According to r²SCAN, a Zn atom (bonded to 4 O; 2.58 Å from the defect) at interstitial H (charge +1; as a hydroxyl; nearest metals Zn at 2.3 Å, Zn at 2.3 Å, Zn at 2.6 Å, Zn at 2.6 Å and In at 2.8 Å) in amorphous InGaZnO4 (remark: such values missed their lab check; a learned potential made the glass) has a ⁶⁷Zn NQCC (C_Q) of 13.0 MHz and a η (EFG) of 0.73.